DFT results

1. rock-salt KCl in Fm-3m, Cs substituting for K, 1 in 16: r2SCAN meta-GGA unit-cell edge length a 6.345 Å, average distance from the dopant site to its 6 nearest neighbors 3.321 Å, atomic volume change ΔΩ/Ω_0 2.653 %
2. Ga5Al3N8 in P3m1: r2SCAN meta-GGA unit-cell edge length a 3.154 Å, cell length c 20.45 Å
3. B5P3As2 in Imm2, S_{P} center (site 2 of 2), 16.7% S: r2SCAN meta-GGA unit-cell edge length a 3.298 Å, unit cell dimension b 16.34 Å, cell length c 4.620 Å, average distance from the dopant site to its 4 nearest neighbors 2.033 Å, atomic volume change ΔΩ/Ω_0 0.111 %
4. fcc La in Fm-3m: r2SCAN meta-GGA unit-cell edge length a 5.276 Å, mass density 6.282 g/cm³, mean NN distance 3.731 Å, smallest interatomic separation 3.731 Å; vs lab value: a = 5.303 Å (β (ccp)), density = 6.17 g/cm³ (β (cubic))